Calculated properties

formula  space group  case  functional  remark  result
Cd3 Se1 Te4 Zn2  Cm, #8  -  AM05  -  hole conductivity effective mass (directional harmonic mean) 0.176 m₀
Nb1 W1  Cmmm, #65  -  vdW-DF-cx  -  E_f -0.1 eV atom⁻¹
MnRu2In3  P4/mmm  -  PET-OMat-S (machine-learned potential)  -  B_0 115 GPa
Ru3CoAl4  I4/mmm  +1.5% biaxial strain in the (110) plane  revTPSS  -  theoretical band-gap energy 0.0 eV
Mo3Ru3Ga2  R3m  -  PET-MAD-S 1.6 (machine-learned potential)  -  mean atomic volume 14 Å³/atom
Co1 Cu1 Ir1 Ti1  F-43m, #216  -  DFT-LDA  -  DOS near E_F (about ±0.2 eV) 1.365 states/eV per atom; mean magnitude of the group velocity on the Fermi surface 1.628 10⁵ m/s; spin polarization around the Fermi energy -37.66 %; largest atomic spin magnetic moment 1.057 μ_B
Au1 In1 Ni4  C2/m, #12  at 7.5 GPa  vdW-DF-C09  -  mean atomic volume 13 Å³/atom
C6 F1 I2 N3 O6  C2, #5  at 1 GPa  r2SCAN+D3(BJ)  doubtful  electron effective mass 4.21 m₀
TiCu2Al  Fm-3m  on the lattice of TiIr2Al  DFT-LDA  -  theoretical band-gap energy 0.0 eV
H2 La1 O4 Yb1  Pm, #6  -1.6% biaxial strain parallel to (100)  DFT (PBEsol)  4f levels left out  theoretical minimum direct band gap 3.924 eV
Cd2 Mg1 O5 Zn2  P1, #1  -  DFT (PBEsol)  doubtful: it relaxed to a cell whose proportions differ from the given one's by over 8%  mean atomic volume 13 Å³/atom
Ca3 O1 Si1  Imma, #74  -  DFT (PBEsol)  -  E_f -1.5 eV atom⁻¹